Simulation summary

monoclinic ZrHfSiO6 [No. 3], +4.5% strain along [010], no Poisson relaxation by LDA -> electron effective mass 0.64 electron masses
AgH4SbO4 [P2/m] by LAK -> electron effective mass 0.63 electron masses
rutile MgF2 [No. 136], +1.6% strain applied along the [110] axis by GGA-PBE -> electron effective mass 0.53 electron masses
monoclinic ScGaO3 [No. 12] by GGA-PBE -> electron effective mass 0.58 electron masses
orthorhombic Sn2GeSiO8 [No. 35] by SCAN -> electron effective mass 0.25 electron masses
monoclinic HfGeO4 [No. 12] by LDA+U -> electron effective mass 0.48 electron masses
orthorhombic Ga2B2N3P [No. 25], external pressure of 2 GPa by LDA -> electron effective mass 0.39 electron masses
monoclinic Pb5Se2Te3 [No. 12], -0.5% (001) biaxial strain by GGA-PBEsol (remark: doubtful) -> electron effective mass 0.13 electron masses
trigonal YScInN3 [No. 156] by r²SCAN -> electron effective mass 0.49 electron masses
ZB InP, +1% (001) biaxial strain by PBE+D4 -> electron effective mass 0.05 electron masses; vs experimental value: unstrained InP (zincblende, F-43m): electron mass = 0.08 m_e (298 K)
tetragonal Sr2TiSnO6 [No. 123] by vdW-DF-C09 -> electron effective mass 0.64 electron masses
rhombohedral LuAlO3 [No. 161], constrained to the InAlO3 lattice by r²SCAN -> electron effective mass 0.39 electron masses
CaMgGe [F-43m] by vdW-DF-cx -> electron effective mass 0.34 electron masses
Mg3SeTe2 [P3m1] by PBE+D3(BJ) -> electron effective mass 0.20 electron masses
3C-SiC [F-43m], +1.5% uniaxial strain along [110] by r²SCAN (remark: doubtful: the result may have an error that comes from the set-up or the analysis) -> electron effective mass 0.30 electron masses; vs experimental value: unstrained SiC (zincblende, F-43m): electron mass = 0.31 m_e
rhombohedral GaAlO3 [No. 160] by RPBE -> electron effective mass 0.29 electron masses
orthorhombic HfTiO4 [No. 59], external pressure of 4 GPa by GGA-PBEsol -> electron effective mass 0.90 electron masses
orthorhombic ZrGeO4 [No. 65] by PW91 -> electron effective mass 0.34 electron masses
monoclinic SiGe [No. 11], +1% (001) biaxial strain by GGA-PBEsol (remark: doubtful) -> electron effective mass 0.26 electron masses
tetragonal Cd2SnMgO4 [No. 99] by LDA+U (remark: doubtful: the gap is so narrow that the bands may be inverted) -> electron effective mass 0.19 electron masses
hexagonal Ge3Si3N8 [No. 174] by GLLB-SC -> electron effective mass 0.35 electron masses
β-Hg2MoO4 [P21/c], +0.8% uniaxial strain along [001] by LDA (remark: doubtful) -> electron effective mass 0.98 electron masses
InAlSe2 [Cm], +2% uniaxial strain along [100] by PBE+D3(BJ) (remark: doubtful) -> electron effective mass 0.29 electron masses
cubic perovskite RbMgF3 [No. 221] by GGA-PBE -> electron effective mass 0.48 electron masses
Pb6SeTe5 [P2/m] by GGA-PBE (remark: doubtful) -> electron effective mass 0.13 electron masses
rhombohedral B4AlNP4 [No. 160] by GGA-PBEsol -> electron effective mass 0.39 electron masses
orthorhombic Ba3HfZr2O9 [No. 65], +3% (001) biaxial strain, out-of-plane dimension fixed by GGA-PBEsol -> electron effective mass 0.50 electron masses
hexagonal KScSiO4 [No. 173] by r²SCAN -> electron effective mass 0.55 electron masses
WMo3O12 [Pm] by r²SCAN -> electron effective mass 0.96 electron masses
rhombohedral Al5PSb4 [No. 160] by SCAN -> electron effective mass 0.16 electron masses
monoclinic LaLuAl2O6 [No. 6] by GGA-PBEsol -> electron effective mass 0.49 electron masses
orthorhombic CdZn3S2Te2 [No. 35], +1% strain applied along the [001] axis by r²SCAN -> electron effective mass 0.15 electron masses